Computed values

[r2SCAN+rVV10] TiF4 adsorbed on the α-cristobalite SiO2 (101) surface with 2.4 OSiMe3 nm⁻² and 2.4 OH nm⁻², adsorbed without dissociation, 0.61/nm² (remark: distant slab atoms move, so it may depend on the cell's size; one of several forms of this termination): shortest bond from adsorbate Ti to surface O = 2.25 Å, O-H(surf)···F hydrogen bond length (shortest, H···F) = 2.00 Å, largest change in titanium-fluorine bond length on adsorption = 0.037 Å
[scalar-relativistic CCSD(T)] an isolated pair of neutral Li and Ni atoms, lowest electronic state found, relative to the separate atoms (remark: not checked against measurements): two-body interaction energy at 0.7 Å separation = 59.10 eV, two-body interaction energy at 0.8 Å separation = 33.81 eV, two-body interaction energy at 0.9 Å separation = 19.60 eV, two-body interaction energy at 1.4 Å separation = 1.522 eV, two-body interaction energy at 1.5 Å separation = 0.440 eV, two-body interaction energy at 1.6 Å separation = -0.339 eV